According to r2SCAN meta-GGA, interstitial H near the interface of Al2O3 on cation-terminated In0.5Ga0.5As(001) (4.4 Å into the amorphous Al2O3 from interface 1, the upper cation-terminated (001) face of In0.5Ga0.5As against Al2O3, bonded to 1 O at charge +1, bonded to 1 Al at charge -1) (remark: one site in one model; one charge is only metastable; the same calculation in HSE06 missed its lab check) has a transition level above valence band of In0.5Ga0.5As (0/-1) of -0.96 eV.